First-principles data

r2SCAN+rVV10 gives the reaction SbH3(g) → SbH2* + H* (dissociative adsorption; SbH2 goes to the Ga atom and H to the As atom) at two bonded surface atoms (bare Ga and bare As) on bare GaAs(110) (1.35 nm² cell) (remark: this method missed its lab check on barriers) an activation barrier from the adsorbed state of 0.97 eV, a TS energy vs. separated reactants of 0.30 eV and an activation energy for the back reaction of 0.70 eV.

ωB97M-V//r2SCAN+rVV10 predicts that the ligand transfer F* + BBr3 → Br* + BFBr2, which hands Br to a top Hf atom (originally bonded to 6 F) on amorphous HfF4 model (1.39 nm² cell) (remark: r2SCAN+rVV10 missed its lab check on barriers; one site of one small amorphous model) has an E_TS − E_IS of 0.02 eV, an E_TS relative to the separated reactants of -0.37 eV and an E_TS − E_products(ads) of 0.42 eV.

r2SCAN+rVV10 gives the reaction O-H* + O-As(NMe2)2* → (O)2As(NMe2)* + HNMe2 (later ligand exchange; following O-H* + As(NMe2)3 → O-As(NMe2)2* + HNMe2; the grafted As is bonded to one O of the surface) on a-SiO2 (4.1 OH/nm²) (1.45 nm² cell) (remark: this method missed its lab check on barriers; a lower path may exist; one patch of a glass that a learned potential made; the saddle covers only part of the step) an activation energy of 0.92 eV and a transition-state energy relative to the adsorbed products of 0.64 eV.

RPBE//r2SCAN+rVV10 gives the reaction Si-H* + Al(iBu)3 → Si-Al(iBu)2* + isobutane (ligand exchange on a hydrogen-ended surface) on Si(100)-2×1 slab with the dangling bond of every dimer atom saturated by one H (1.18 nm² cell) (remark: not checked against measurements; crowded by its periodic images) an E_a (from the adsorbed state) of 1.03 eV, an energy of the transition state with respect to the infinitely separated reactants of 1.65 eV, a transition-state energy relative to the adsorbed products of 1.64 eV and a largest energy rise from any state to any later state along the reaction coordinate, including product desorption of 1.65 eV.

r2SCAN+rVV10 predicts that the etch step *PdCl + *Cl → PdCl2(g) (the Pd is an adatom, and takes Cl from the terrace) on Cl-covered Pd(111) (3.8 Cl atoms per nm² on the terrace) (1.05 nm² cell) (remark: not checked against measurements; r2SCAN+rVV10's magnetism here may be an artefact; the saddle may be that of another motion) has an activation energy of 0.05 eV and an E_TS − E_products(ads) of 0.51 eV.

r2SCAN+rVV10 gives the ligand transfer F* + AlCl(CH3)2 → Cl* + AlF(CH3)2, which hands Cl to a top Sn atom (originally bonded to 5 O and 1 F) on fluorinated rutile SnO2(110), with 9.3 F per nm² (1.29 nm² cell) (remark: this method missed its lab check on barriers; a barrierless path may exist; a higher saddle may lie on the way; a lower path may exist; a structure isn't fully relaxed; its electronic state is in doubt; other bonds change too; sensitive to the slab's thickness; the path was followed in a higher electronic state; the products lie above the transition state; the saddle covers only part of the step) an E_TS − E_IS of 1.40 eV and an E_TS relative to the separated reactants of -0.83 eV.

HSE06-D3(BJ)//r2SCAN+rVV10 predicts that the reaction H2O → OH* + H* (dissociative adsorption) on clean TiO2(110) surface of rutile (1.15 nm² cell) (remark: r2SCAN+rVV10 missed its lab check on barriers; sensitive to the slab's thickness) has an activation barrier from the adsorbed state of 0.22 eV, a TS energy vs. separated reactants of -0.84 eV and an activation energy for the back reaction of 0.38 eV.

rev-vdW-DF2//r2SCAN+rVV10 gives the ligand transfer F* + SiH2Cl2 → Cl* + SiH2FCl, which hands Cl to a top Li atom (originally bonded to 5 F) on LiF(100) (1.18 nm² cell) (remark: r2SCAN+rVV10 missed its lab check on barriers; a higher saddle may lie on the way; a lower path may exist; the saddle may be that of another motion) an intrinsic activation energy (relative to the adsorbed reactant) of 1.05 eV, an E_TS relative to the separated reactants of 0.80 eV, an E_TS − E_products(ads) of 1.17 eV and a maximum energy climb along the path through desorption, from any state to a later one of 1.05 eV.

ωB97M-V//r2SCAN+rVV10 predicts that the reaction O-Zr(NEtMe)3* + H2O → O-Zr(NEtMe)2(OH)* + HNEtMe (co-reactant's ligand exchange; following O-H* + Zr(NEtMe)4 → O-Zr(NEtMe)3* + HNEtMe; the grafted Zr is bonded to one O and one OH of the surface) on a-Ta2O5 with 4.7 OH/nm² (1.27 nm² cell) (remark: r2SCAN+rVV10 missed its lab check on barriers; a barrierless path may exist; a higher saddle may lie on the way; a lower path may exist; one patch of a glass that a learned potential made; other bonds change too; the saddle covers only a later part of the step) has an E_a from the start of the path of 0.05 eV and a TS energy vs. separated reactants of -1.12 eV.

RPBE//r2SCAN+rVV10 predicts that the ligand transfer F* + Al(CH3)3 → CH3* + AlF(CH3)2, which hands CH3 to a top Sc atom (originally bonded to 5 F; already with 1 CH3 in place of as many F) on ScF3(100) at its fivefold site (1.62 nm² cell) (remark: r2SCAN+rVV10 missed its lab check on barriers; a higher saddle may lie on the way; a lower path may exist; the barrier may be largely the molecule's release from another site; the saddle may be that of another motion) has an intrinsic activation energy (relative to the adsorbed reactant) of 1.18 eV, an E_TS relative to the separated reactants of 0.79 eV, an E_TS − E_products(ads) of 0.30 eV and a maximum energy climb along the path through desorption, from any state to a later one of 1.88 eV.

r2SCAN+rVV10 gives the reaction SiH2(g) → SiH2* (addition to dangling bonds; the Si atom bridges the two sites) at the two atoms of one dimer (bare C and bare C) on diamond(001) (2×1), H-covered apart from the site (1.01 nm² cell) (remark: this method missed its lab check on barriers; no saddle was found) an E_a from the start of the path of 0.00 eV.

r2SCAN+rVV10 gives the reaction O-H* + Ga(NMe2)3 → O-Ga(NMe2)2* + HNMe2 (first ligand exchange) on hydroxylated α-Al2O3(0001) slab carrying 15.3 bridging OH groups per square nanometre (1.37 nm² cell) (remark: this method missed its lab check on barriers; a lower path may exist) an E_a (from the adsorbed state) of 0.56 eV and an energy of the transition state with respect to the infinitely separated reactants of -1.16 eV.

RPBE//r2SCAN+rVV10 predicts that the etch step (*GeF)(*Si)2SiF + HF(g) → (*Si)2SiF2 + *GeHF (HF breaking the Si-Ge dimer bond) on Si0.5Ge0.5(100)-(2×1), with one F on each dimer atom (at the Si that starts bonded to F at 1.60, Si at 2.35, Si at 2.36 and Ge at 2.47 Å, whose 2.47 Å bond breaks, 1.22 nm² cell) (remark: r2SCAN+rVV10 missed its lab check on barriers; one random arrangement of the alloy) has an energy barrier from the adsorbed reactants to the transition state of 1.34 eV.

RPBE//r2SCAN+rVV10 predicts that the etch step (*N)(*O)2Si(OH) + H2O(g) → (*N)(*O)Si(OH)2 + *OH (H2O breaking the Si-O back bond, with a neighbouring group of the surface as the proton's relay) on amorphous Si2N2O with 1.7 NH2, 3.4 OH and 3.4 NH per nm² (at the Si that starts bonded to O at 1.62, O at 1.63, O at 1.63 and N at 1.71 Å, whose 1.63 Å bond breaks, 1.18 nm² cell) (remark: r2SCAN+rVV10 missed its lab check on barriers; a lower path may exist; its edge-sharing tetrahedra may be unusually reactive; one patch of a glass that a learned potential made; one site of one small amorphous model; the surface is metastable, as it has a lower form) has an energy barrier from the adsorbed reactants to the transition state of 2.74 eV, an E_TS (relative to separated reactants) of 2.18 eV and an energy barrier for the reverse reaction of 1.60 eV.

r2SCAN+rVV10 predicts that the etch step (*Ge)GeHF2 + HF(g) + H2O(g) → *GeH + GeHF3(g) + H2O(g) (HF breaking the last Ge-Ge back bond, with H2O as the proton's relay) on (111)-oriented germanium in which every top surface atom carries one H atom (1.25 nm² cell) (remark: this method missed its lab check on barriers; a lower path may exist) has an energy barrier from the adsorbed reactants to the transition state of 1.66 eV, an E_TS (relative to separated reactants) of 0.63 eV and a transition-state energy relative to the adsorbed products of 0.99 eV.

r2SCAN+rVV10 gives the reaction Zn(C2H5)2(g) + H* → ZnC2H5* + C2H6(g) (exchange with a surface group; the molecule's C atom bonds to the surface group's H atom, and the rest of the molecule stays on the surface) at a surface N atom on AlN(000-1) covered with H (H on three top atoms in four, 1.00 nm² cell) (remark: not checked against measurements) an E_a (from the adsorbed state) of 1.06 eV, an energy of the transition state with respect to the infinitely separated reactants of -0.17 eV, a transition-state energy relative to the adsorbed products of 1.11 eV and a largest energy rise from any state to any later state along the reaction coordinate, including product desorption of 1.06 eV.

HSE06-D3(BJ)//r2SCAN+rVV10 predicts that the reaction H2O(g) → OH* + H* (dissociative adsorption; OH goes to the In atom and H to the As atom) at a threefold atom at the trench's edge and the dimer atom that it bears (bare In and bare As) on InAs(001)-β2(2×4), clean (2.96 nm² cell) (remark: r2SCAN+rVV10 missed its lab check on barriers) has an activation barrier from the adsorbed state of 1.46 eV, a TS energy vs. separated reactants of 0.69 eV and an activation energy for the back reaction of 0.82 eV.

HSE06-D3(BJ)//r2SCAN+rVV10 predicts that the reaction Ga-N-H* + AlCl3 → Ga-N-AlCl2* + HCl (next cycle's ligand exchange; following N-H* + GaMe3 → N-GaMe2* + CH4 and then N-GaMe2* + NH3 → N-GaMe(NH2)* + CH4 and then N-GaMe(NH2)* + NH3 → N-Ga(NH2)2* + CH4; the grafted Ga is bonded to one N and one NH2 of the surface) on (0001) surface of β-Si3N4 covered with NH2 (6.0 nm⁻²) and NH (6.0 nm⁻²) (1.50 nm² cell) (remark: r2SCAN+rVV10 missed its lab check on barriers; a higher saddle may lie on the way; other bonds change too) has an E_a (from the adsorbed state) of 0.68 eV, an energy of the transition state with respect to the infinitely separated reactants of -2.29 eV, a transition-state energy relative to the adsorbed products of 0.41 eV and a largest energy rise from any state to any later state along the reaction coordinate, including product desorption of 2.17 eV.

PBE0-D3(BJ) on r2SCAN+rVV10 geometries gives the reaction Ga-O + NH3 → Ga-NH2 + H-O of one molecule with one Ga-O bond in amorphous-phase InGaZnO4 (at one 1.84 Å bond picked as typical, with the attacked Ga bonded to 4 O, and the leaving O to 2 Ga and 1 Zn at angles of 111° and 113° to the bond) (remark: barely checked against measurements; a learned potential made the glass; other bonds change too; probably about 0.2 eV too low, to judge by coupled cluster on molecules; the search is unsure in glasses with a metal; includes the molecule's move from another atom, where it may react more easily; the attacked bond doesn't fully break) an activation energy relative to the molecule's lowest-energy state next to the bond of 1.51 eV.

r2SCAN+rVV10 predicts that the etch step *TaOCl2 + *Cl → TaOCl3(g) (the Ta is an adatom, and takes Cl from the terrace) on Cl-covered Ta(110) (0.8 Cl atoms per nm² on the terrace) (1.23 nm² cell) (remark: not checked against measurements; a higher saddle may lie on the way) has an activation energy of 0.69 eV, an E_TS − E_products(ads) of 0.08 eV and a maximum energy climb along the path through desorption, from any state to a later one of 5.44 eV.

rev-vdW-DF2//r2SCAN+rVV10 gives the reaction AsH3(g) + Cl* → AsH2* + HCl(g) (exchange with a surface group; the molecule's H atom bonds to the surface group's Cl atom, and the rest of the molecule stays on the surface) at a surface In atom on otherwise clean 2×2 reconstruction of the InP(111)A face (a neighbouring P bears H, 1.80 nm² cell) (remark: not checked against measurements; the barrier may be largely the molecule's release from another site; the saddle may be that of another motion) an activation barrier from the adsorbed state of 1.01 eV, a TS energy vs. separated reactants of 0.56 eV, a barrier for the back reaction of the adsorbed products of 0.09 eV and an overall barrier height, largest energy difference between any state and a later, higher one, counting desorption of 1.32 eV.

HSE06-D3(BJ)//r2SCAN+rVV10 predicts that the etch step H2O2(g) → H2O (near the surface, with no covalent bond to it) + O (on the site's neighbour Si and a further C), with the surface's Si-C parted (the first reaction of H2O2 near the C-Si back bond of (*Si)3CH) on 4H-SiC(000-1) surface with each topmost C atom terminated by one H atom (0.98 nm² cell) (remark: r2SCAN+rVV10 missed its lab check on barriers; a structure isn't fully relaxed; another bond may react more easily; on the hexagonally stacked one of this polytype's two terraces) has an energy barrier from the adsorbed reactants to the transition state of 2.26 eV, an E_TS (relative to separated reactants) of 2.03 eV, an energy barrier for the reverse reaction of 4.24 eV and an overall E_a (max. rise from any state to a later state) of 2.26 eV.

rev-vdW-DF2//r2SCAN+rVV10 gives the reaction Ga(CH3)3(g) → Ga(CH3)2* + CH3* (dissociative adsorption; Ga(CH3)2 goes to the N atom and CH3 to the Ga atom) at two bonded surface atoms (bare Ga and bare N) on clean (10-10) face of GaN in which one magnesium atom occupies the nearest like surface site sharing no bond with the reaction site (1.32 nm² cell) (remark: r2SCAN+rVV10 missed its lab check on barriers; a lower path may exist) an activation barrier from the adsorbed state of 0.04 eV, a TS energy vs. separated reactants of -1.49 eV and an activation energy for the back reaction of 0.66 eV.

r2SCAN+rVV10 gives the reaction Si-C + H2S → Si-SH + H-C of one molecule with one Si-C bond in SiOCN glass (H atomic fraction 11%, model stoichiometry Si40O40N18C10H14) (at one 1.98 Å bond picked for a low transition state and for a low product, with the attacked Si bonded to 2 O, 1 N and 1 C, and the leaving C to 2 H and 2 Si at angles of 97°, 109° and 140° to the bond) (remark: barely checked against measurements; the glass is a bond-switching model; probably about 0.2 eV too low, to judge by coupled cluster on molecules) an activation energy relative to the molecule's lowest-energy state next to the bond of 1.04 eV.